Relaxed structures from a DFT study of the Al vacancy at the Al core of the 30° Shockley partial in AlAs (F-43m)

They can include metastable forms and reference structures, such as a clean host or a free molecule. Learned potentials proposed many of the starting structures, and made any amorphous part.

The defect in the dipole's cell (Al287As288, charge +2, net moment 1 μB), relaxed in r2SCAN:
575
Lattice="21.4726 -19.6914 0.9582 20.3661 19.6914 -0.876 0 0 16.0645" pbc="T T T"
As 12.506 9.418 -0.359
Al 14.839 10.242 -0.265
Al 28.775 10.21 -0.308
As 14.858 12.714 -0.267
As 17.211 6.151 -0.194
Al 19.535 6.96 -0.155
Al 26.49 6.957 -0.188
As 19.504 9.419 -0.194
As 26.462 9.407 -0.221
Al 21.825 10.23 -0.182
As 21.824 12.689 -0.172
Al 17.195 13.523 -0.193
Al 24.14 13.502 -0.192
Al 17.286 3.694 -0.112
As 24.185 6.134 -0.137
As 17.251 15.99 -0.138
As 24.163 15.961 -0.132
Al 19.591 16.814 -0.097
As 21.945 2.856 -0.04
Al 24.247 3.68 -0.045
As 12.998 -0.46 0.133
As 19.775 -0.412 0.092
Al 15.244 0.419 0.06
Al 22.085 0.403 0.11
Al 29.021 0.451 0.139
As 17.593 -3.687 0.21
As 24.583 -3.696 0.243
Al 19.905 -2.869 0.192
As 26.75 -0.43 0.153
Al 13.016 -2.924 0.279
Al 26.907 -2.89 0.298
As 29.33 -6.968 0.416
As 31.67 -3.625 0.436
Al 10.744 -6.312 0.453
Al 31.657 -6.12 0.509
As 10.778 -3.901 0.461
As 8.406 -7.036 0.586
Al 6.099 -2.903 0.69
Al 34.037 -2.893 0.735
As 6.14 -0.43 0.823
Al 3.899 0.443 0.912
As 34.3 -0.419 0.972
As 41.212 -0.41 0.992
Al 38.905 0.428 1.009
As 4.233 2.884 1.175
Al 6.595 3.683 1.258
Al 34.585 3.776 1.399
As 6.649 6.143 1.37
As 34.588 6.211 1.47
Al 32.262 0.634 1.604
Al 8.995 6.927 1.562
Al 11.338 10.256 1.629
As 9.59 -0.616 1.746
As 11.44 2.819 1.669
As 32.269 3.015 1.654
As 13.702 6.142 1.724
Al 29.977 6.948 1.681
As 29.953 9.402 1.678
Al 13.763 3.682 1.799
As 27.668 6.145 1.814
Al 16.032 6.963 1.799
As 16.011 9.426 1.758
As 22.985 9.41 1.826
Al 18.34 10.236 1.809
Al 25.299 10.223 1.79
As 18.353 12.698 1.816
As 25.292 12.678 1.802
Al 20.679 13.515 1.843
As 18.461 2.867 1.923
Al 27.712 3.697 1.91
As 20.703 6.139 1.866
Al 23.018 6.954 1.864
As 20.73 15.976 1.903
Al 23.053 16.806 1.9
As 25.428 2.852 1.97
Al 20.777 3.683 1.952
As 18.735 -16.808 2.13
Al 21.064 -15.981 2.115
As 16.319 -0.411 2.124
As 23.296 -0.418 2.127
Al 11.782 0.403 2.057
Al 18.626 0.414 2.098
As 21.135 -13.522 2.215
Al 23.463 -12.705 2.238
As 21.087 -3.685 2.208
Al 16.442 -2.869 2.221
Al 23.404 -2.875 2.234
As 30.207 -0.413 2.214
Al 25.604 0.402 2.158
Al 16.537 -12.676 2.269
As 16.531 -10.227 2.311
As 23.487 -10.243 2.28
Al 18.847 -9.412 2.273
Al 25.816 -9.433 2.335
As 18.823 -6.957 2.268
As 25.812 -6.968 2.321
Al 14.181 -6.166 2.342
Al 21.141 -6.143 2.263
As 14.143 -3.707 2.306
As 28.115 -3.687 2.338
Al 11.895 -9.459 2.448
Al 28.141 -6.158 2.404
Al 9.56 -3.018 2.385
Al 30.45 -2.883 2.414
As 30.489 -10.284 2.487
As 11.881 -7.012 2.483
As 32.826 -6.951 2.547
Al 7.237 -6.213 2.598
As 7.249 -3.762 2.65
Al 35.17 -6.164 2.699
As 35.219 -3.692 2.748
Al 7.488 0.413 2.718
Al 37.573 -2.882 2.838
As 2.831 -0.421 2.927
Al 0.543 0.427 2.95
As 37.748 -0.413 3.01
Al 35.48 0.482 3.046
As 7.816 2.822 3.253
As 35.667 2.916 3.389
Al 33.445 6.989 3.518
Al 10.186 3.589 3.608
As 10.177 6.074 3.6
As 31.144 6.155 3.687
Al 12.505 6.94 3.709
As 12.504 9.42 3.66
Al 28.78 10.232 3.688
As 14.944 2.859 3.848
Al 31.145 3.707 3.766
As 17.206 6.143 3.824
Al 26.497 6.961 3.822
As 19.505 9.419 3.824
As 26.469 9.415 3.788
Al 14.838 10.237 3.757
Al 21.827 10.235 3.833
As 14.857 12.706 3.76
As 21.836 12.696 3.845
Al 17.195 13.509 3.825
Al 24.155 13.514 3.823
As 28.876 2.875 3.932
Al 17.274 3.683 3.906
As 24.192 6.136 3.873
Al 19.53 6.958 3.861
As 17.254 15.971 3.879
As 24.208 15.979 3.884
Al 19.588 16.804 3.922
As 21.96 2.86 3.972
Al 24.264 3.681 3.965
As 22.218 -16.806 4.112
Al 24.552 -15.98 4.144
As 19.83 -0.41 4.103
Al 15.087 0.411 4.092
Al 22.138 0.408 4.124
Al 17.622 -15.965 4.167
As 24.622 -13.521 4.248
Al 19.993 -12.69 4.235
As 17.617 -3.689 4.225
Al 19.925 -2.866 4.209
As 12.748 -0.428 4.192
As 26.815 -0.416 4.197
As 17.673 -13.509 4.263
Al 26.957 -12.711 4.326
As 20.004 -10.231 4.278
Al 15.377 -9.425 4.334
Al 22.326 -9.417 4.285
As 15.356 -6.973 4.334
As 22.312 -6.956 4.278
Al 17.666 -6.145 4.279
Al 24.637 -6.148 4.317
As 24.594 -3.686 4.26
Al 12.957 -2.883 4.297
Al 26.92 -2.878 4.325
Al 29.109 0.455 4.262
As 13.07 -10.264 4.423
As 26.99 -10.244 4.356
As 29.336 -6.955 4.435
Al 29.324 -9.434 4.471
Al 10.687 -6.15 4.473
Al 31.662 -6.098 4.532
As 10.643 -3.661 4.489
As 31.688 -3.601 4.481
As 8.395 -7.006 4.592
Al 6.169 -2.902 4.702
Al 34.07 -2.858 4.763
As 6.422 -0.435 4.798
Al 4.079 0.415 4.91
As 34.312 -0.399 5.009
As 41.226 -0.422 5.009
Al 38.95 0.431 5.027
As 4.26 2.871 5.182
Al 6.611 3.675 5.257
As 6.658 6.14 5.375
Al 34.594 3.772 5.471
As 34.603 6.211 5.508
Al 8.999 6.933 5.572
Al 11.337 10.269 5.646
As 11.397 2.789 5.709
As 13.692 6.123 5.742
Al 29.952 7.002 5.679
As 29.942 9.444 5.682
As 32.326 2.918 5.774
Al 13.74 3.656 5.824
As 27.662 6.151 5.827
Al 16.025 6.953 5.817
As 16.009 9.418 5.777
As 22.985 9.41 5.839
Al 18.339 10.232 5.828
Al 25.298 10.221 5.801
As 18.355 12.695 5.836
As 25.288 12.673 5.82
As 18.464 2.868 5.931
Al 27.711 3.7 5.936
As 20.704 6.14 5.877
Al 23.017 6.955 5.873
Al 20.681 13.513 5.859
As 20.734 15.975 5.919
Al 23.057 16.811 5.907
As 25.429 2.856 5.987
Al 20.778 3.685 5.957
As 18.762 -16.806 6.149
Al 21.081 -15.973 6.133
As 16.333 -0.416 6.071
Al 18.631 0.415 6.071
As 21.143 -13.515 6.233
As 21.099 -3.677 6.23
Al 16.442 -2.871 6.217
As 23.326 -0.408 6.157
Al 25.65 0.41 6.198
Al 16.547 -12.671 6.293
Al 23.467 -12.692 6.256
As 16.538 -10.221 6.335
As 23.492 -10.232 6.296
Al 18.854 -9.406 6.293
As 18.83 -6.95 6.29
As 25.819 -6.957 6.339
Al 14.186 -6.166 6.34
Al 21.149 -6.136 6.283
As 14.143 -3.711 6.282
Al 23.419 -2.866 6.256
As 30.317 -0.374 6.345
Al 11.659 0.39 6.274
Al 11.894 -9.451 6.426
Al 25.821 -9.422 6.354
As 11.883 -7.008 6.427
Al 28.146 -6.141 6.422
As 28.122 -3.672 6.36
Al 32.572 0.554 6.445
As 30.491 -10.278 6.501
Al 30.449 -2.843 6.462
As 32.823 -6.935 6.571
Al 7.233 -6.223 6.624
Al 9.535 -3.014 6.622
Al 35.168 -6.152 6.719
As 7.229 -3.776 6.703
As 35.223 -3.684 6.775
Al 37.59 -2.901 6.857
As 2.853 -0.413 6.887
Al 0.555 0.426 6.945
Al 7.363 0.437 6.942
As 37.873 -0.451 7.03
Al 35.619 0.384 7.037
As 9.538 -0.607 7.246
As 7.777 2.857 7.29
As 35.741 2.86 7.395
Al 33.436 7.037 7.523
Al 10.164 3.607 7.638
As 10.17 6.087 7.617
Al 31.119 3.832 7.713
As 31.117 6.264 7.685
Al 12.504 6.942 7.723
As 12.507 9.42 7.67
Al 28.766 10.229 7.707
As 17.213 6.149 7.84
Al 26.483 6.963 7.832
As 19.507 9.417 7.842
As 26.458 9.413 7.802
Al 14.839 10.24 7.773
Al 21.827 10.229 7.85
As 14.863 12.71 7.772
Al 17.2 13.513 7.847
Al 24.143 13.501 7.84
As 14.968 2.862 7.86
Al 17.285 3.693 7.917
As 24.18 6.138 7.885
Al 19.536 6.959 7.877
As 21.828 12.688 7.864
As 17.262 15.974 7.91
As 24.164 15.959 7.904
Al 19.599 16.807 7.944
As 21.943 2.859 7.981
As 28.883 2.904 7.951
Al 24.245 3.684 7.973
As 22.229 -16.807 8.13
As 19.777 -0.408 8.111
Al 15.243 0.419 8.087
Al 22.088 0.405 8.117
Al 17.655 -15.962 8.185
Al 24.563 -15.982 8.155
As 17.596 -3.681 8.24
Al 19.908 -2.864 8.22
As 12.997 -0.46 8.161
As 26.882 -0.381 8.248
As 17.689 -13.507 8.281
As 24.628 -13.522 8.258
Al 20.004 -12.684 8.254
Al 26.964 -12.718 8.338
As 20.013 -10.227 8.295
Al 15.372 -9.407 8.349
Al 22.334 -9.409 8.304
As 22.324 -6.949 8.296
Al 17.656 -6.137 8.294
Al 24.649 -6.133 8.335
As 24.615 -3.669 8.28
Al 13.016 -2.923 8.309
As 13.053 -10.21 8.438
As 26.993 -10.248 8.37
As 15.342 -6.955 8.351
Al 26.943 -2.846 8.353
Al 29.212 0.497 8.381
Al 29.325 -9.432 8.488
As 29.335 -6.95 8.451
Al 10.743 -6.309 8.482
As 10.778 -3.899 8.491
As 31.661 -3.583 8.518
As 8.401 -7.021 8.609
Al 31.652 -6.079 8.556
Al 6.1 -2.905 8.723
Al 33.998 -2.722 8.694
As 33.974 -0.209 8.733
As 6.142 -0.432 8.863
As 41.26 -0.42 9.045
Al 3.903 0.444 8.959
Al 38.965 0.422 9.076
As 4.234 2.886 9.211
Al 6.596 3.684 9.292
Al 34.602 3.755 9.412
As 6.651 6.146 9.403
As 34.586 6.207 9.496
Al 8.997 6.93 9.594
As 11.441 2.819 9.7
As 32.271 3.095 9.701
Al 29.93 7.028 9.702
As 29.934 9.465 9.708
Al 11.342 10.26 9.657
As 9.592 -0.616 9.777
Al 13.764 3.681 9.831
As 13.704 6.141 9.754
As 27.644 6.166 9.841
Al 16.033 6.962 9.833
As 16.014 9.426 9.793
Al 18.343 10.234 9.846
Al 25.299 10.225 9.82
As 25.294 12.679 9.834
Al 27.686 3.716 9.935
As 20.703 6.139 9.896
Al 23.017 6.955 9.892
As 22.987 9.411 9.858
As 18.357 12.696 9.858
Al 20.682 13.511 9.881
As 20.733 15.972 9.946
Al 23.055 16.804 9.939
As 18.459 2.867 9.951
As 25.402 2.863 9.99
Al 20.773 3.683 9.976
As 23.259 -0.42 10.138
Al 11.784 0.403 10.087
Al 18.621 0.415 10.119
As 18.778 -16.81 10.174
Al 21.093 -15.975 10.157
As 21.083 -3.687 10.237
As 16.316 -0.41 10.15
Al 25.554 0.41 10.15
As 21.149 -13.515 10.253
Al 16.541 -12.678 10.299
Al 23.474 -12.695 10.273
As 16.531 -10.227 10.342
As 23.499 -10.232 10.313
Al 18.849 -9.412 10.305
As 18.823 -6.957 10.299
Al 21.141 -6.143 10.293
As 14.142 -3.702 10.337
Al 16.442 -2.867 10.25
Al 23.399 -2.875 10.259
Al 25.828 -9.414 10.368
As 25.834 -6.943 10.355
Al 14.182 -6.16 10.373
Al 28.165 -6.11 10.437
As 28.168 -3.626 10.382
Al 9.562 -3.018 10.416
As 30.492 -10.28 10.517
Al 11.891 -9.442 10.48
As 11.88 -6.999 10.515
Al 30.494 -2.709 10.509
As 30.549 -0.198 10.513
As 32.828 -6.947 10.572
Al 7.239 -6.212 10.632
Al 35.154 -6.109 10.699
As 7.252 -3.761 10.683
As 35.184 -3.617 10.713
Al 37.548 -2.855 10.849
Al 7.492 0.412 10.753
Al 35.307 0.489 10.871
As 2.83 -0.423 10.975
As 37.633 -0.383 10.977
Al 0.541 0.423 11.01
As 7.817 2.821 11.287
As 35.676 2.885 11.391
Al 33.427 6.995 11.532
Al 10.188 3.589 11.641
As 10.179 6.074 11.631
Al 31.053 3.801 11.721
As 31.099 6.236 11.681
Al 12.509 6.939 11.739
As 12.507 9.418 11.686
Al 28.772 10.247 11.735
As 26.464 9.425 11.824
Al 14.834 10.257 11.778
As 14.845 12.737 11.765
As 14.946 2.86 11.88
As 28.81 2.862 11.947
Al 17.276 3.682 11.939
As 17.208 6.141 11.858
As 24.183 6.141 11.906
Al 19.533 6.956 11.896
Al 26.485 6.974 11.854
As 19.509 9.416 11.86
Al 21.83 10.231 11.869
As 21.84 12.693 11.882
Al 17.185 13.53 11.852
Al 24.159 13.511 11.858
As 17.231 15.998 11.901
As 24.212 15.975 11.92
Al 19.571 16.811 11.95
As 21.944 2.86 12
Al 24.243 3.686 11.99
As 19.806 -0.416 12.127
Al 15.091 0.412 12.125
Al 22.103 0.407 12.138
As 22.225 -16.809 12.161
Al 17.623 -15.976 12.188
Al 24.556 -15.981 12.186
Al 19.917 -2.871 12.237
As 12.751 -0.427 12.224
As 26.644 -0.442 12.204
Al 28.906 0.384 12.207
As 17.667 -13.52 12.292
As 24.624 -13.522 12.284
Al 19.987 -12.696 12.266
As 19.999 -10.238 12.31
Al 22.321 -9.424 12.317
As 22.303 -6.966 12.309
Al 24.627 -6.16 12.347
Al 17.662 -6.148 12.31
As 17.61 -3.693 12.256
As 24.572 -3.703 12.289
Al 12.958 -2.881 12.33
Al 26.891 -2.89 12.342
Al 26.958 -12.711 12.359
As 13.065 -10.258 12.45
As 26.989 -10.246 12.388
Al 15.373 -9.425 12.363
As 15.353 -6.974 12.364
Al 29.323 -9.437 12.501
As 29.333 -6.959 12.464
Al 10.688 -6.146 12.509
As 10.645 -3.658 12.521
As 31.692 -3.636 12.507
As 8.394 -6.995 12.633
Al 31.66 -6.12 12.56
Al 6.173 -2.905 12.738
Al 34.044 -2.85 12.752
As 6.426 -0.438 12.833
Al 31.956 0.55 12.845
As 34.205 -0.377 12.916
Al 4.083 0.41 12.949
As 41.142 -0.412 13.037
Al 38.836 0.43 13.036
As 4.264 2.867 13.22
Al 6.614 3.673 13.292
Al 34.521 3.739 13.405
As 6.658 6.138 13.407
As 34.569 6.182 13.516
As 32.233 2.881 13.619
Al 9 6.928 13.603
As 11.4 2.79 13.742
Al 29.943 6.996 13.725
As 29.94 9.439 13.723
Al 11.341 10.253 13.675
As 13.693 6.125 13.775
Al 16.024 6.959 13.845
As 16.006 9.428 13.799
Al 25.299 10.22 13.842
Al 13.743 3.657 13.857
Al 27.673 3.709 13.936
As 20.705 6.137 13.914
As 27.648 6.159 13.859
Al 23.019 6.952 13.912
As 22.987 9.407 13.877
Al 18.337 10.239 13.857
As 18.348 12.705 13.861
As 25.29 12.672 13.858
Al 20.677 13.517 13.888
As 20.726 15.981 13.944
Al 23.052 16.811 13.936
As 18.464 2.865 13.967
As 25.395 2.858 14.016
Al 20.778 3.681 13.996
As 16.333 -0.418 14.107
Al 18.631 0.412 14.109
As 18.736 -16.813 14.184
Al 21.063 -15.982 14.17
As 23.245 -0.425 14.182
As 30.191 -0.409 14.233
Al 25.536 0.408 14.203
As 21.131 -13.523 14.266
Al 16.52 -12.692 14.314
Al 23.458 -12.701 14.289
As 23.483 -10.243 14.328
Al 18.84 -9.42 14.323
As 18.817 -6.963 14.321
Al 21.135 -6.15 14.313
As 14.142 -3.713 14.315
As 21.078 -3.692 14.261
Al 16.441 -2.873 14.251
Al 23.394 -2.881 14.282
Al 11.663 0.39 14.307
As 16.523 -10.239 14.363
Al 25.813 -9.435 14.386
As 25.807 -6.973 14.369
Al 14.184 -6.169 14.373
As 28.1 -3.698 14.381
Al 30.423 -2.861 14.439
As 30.491 -10.284 14.53
Al 11.892 -9.456 14.46
As 11.882 -7.012 14.461
Al 28.135 -6.163 14.451
As 32.83 -6.958 14.593
Al 7.235 -6.226 14.668
Al 35.165 -6.149 14.737
As 7.232 -3.779 14.74
Al 9.537 -3.014 14.654
As 35.21 -3.672 14.78
Al 37.563 -2.872 14.881
As 2.827 -0.411 14.91
As 37.685 -0.403 15.043
Al 0.519 0.424 14.962
Al 7.369 0.437 14.972
Al 35.397 0.481 15.003
As 9.543 -0.609 15.277
As 7.782 2.857 15.323
As 35.637 2.904 15.398
Al 33.428 7.007 15.547
As 10.171 6.087 15.65
Al 10.166 3.608 15.67
Al 31.099 3.718 15.672
As 31.128 6.165 15.694
Al 12.505 6.941 15.757
As 14.969 2.862 15.895
As 28.841 2.881 15.95
As 22.216 -16.812 16.162
Al 17.599 -15.974 16.204
Al 24.555 -15.988 16.186
As 17.661 -13.519 16.307
As 24.622 -13.528 16.29
Al 19.982 -12.698 16.282
As 19.999 -10.24 16.326
Al 22.321 -9.425 16.335
As 22.307 -6.965 16.327
Al 17.651 -6.144 16.327
Al 26.96 -12.726 16.369
As 26.988 -10.258 16.402
Al 15.363 -9.421 16.38
As 15.337 -6.966 16.383
Al 24.631 -6.157 16.364
As 13.047 -10.236 16.467
Al 29.322 -9.447 16.518
